{"formula": "MnPtSb", "case": "slab cut parallel to the (110) plane, ca. 11 Å thick", "xc": "PBEsol", "net magnetization [Bohr magnetons per atom]": 1.4}
{"formula": "CrGaS2Br2", "sg": "Pmm2", "case": "two-dimensional crystal, layer count 2", "xc": "r2SCAN", "net magnetization [Bohr magnetons per atom]": 0.5}
{"formula": "CoNiSi", "sg": "F-43m", "case": "(110) facet, d_slab = 3.8 Å", "xc": "PBE", "net magnetization [Bohr magnetons per atom]": 0.4}
{"formula": "L12 Ni3Fe", "case": "(111) facet, d_slab = 8.1 Å", "xc": "PBEsol", "net magnetization [Bohr magnetons per atom]": 1.2}